Task: estimate the r2SCAN result for a neutral Ba monovacancy (V(Ba)) (site 1 of 3) in Ba4SeTe3 (#47) (32-atom host supercell, chemical potentials taken from the elemental phases).
Answer: E_f 6.79 eV

Q: What does PBEsol give for a neutral Te monovacancy (V(Te)) (next to 4 Cd) in Mg2Cd2ZnTe5 (#119) (50-atom host supercell, chemical potentials taken from the elemental phases)?
A: The E_f is 2.41 eV.